Ni6Au2NS (R-3m) was studied in r2SCAN, where its reflectance (λ = 450 nm) equals 39 %, its reflectance (λ = 550 nm) equals 41 %, its reflectance (λ = 633 nm) equals 44 % and its reflectance (λ = 650 nm) equals 45 %. Mg₄Pt₄Y₃ (Immm) was studied in r2SCAN, where its reflectance (λ = 450 nm) equals 52 %, its reflectance (λ = 550 nm) equals 63 %, its reflectance (λ = 633 nm) equals 66 % and its reflectance (λ = 650 nm) equals 66 %. Y3Cu2Ga9 (Immm) was studied in r2SCAN, where its reflectance (λ = 450 nm) equals 57 %, its reflectance (λ = 550 nm) equals 61 %, its reflectance (λ = 633 nm) equals 60 % and its reflectance (λ = 650 nm) equals 60 %. PtYZn (Pnma) was studied in r2SCAN, where its reflectance (λ = 450 nm) equals 48 %, its reflectance (λ = 550 nm) equals 50 %, its reflectance (λ = 633 nm) equals 55 % and its reflectance (λ = 650 nm) equals 56 %.